Computed values

Calculations on SnZrCl₆ in R-3, No. 148 with HSEsol yield a lowest q = 0 optical phonon frequency ν_opt (minus sign if imaginary) of 48.43 1/cm.

Calculations on PdNi2Sn4 in R-3m (at 4 GPa) with r2SCAN yield a lowest q = 0 optical phonon frequency ν_opt (minus sign if imaginary) of 86.93 1/cm.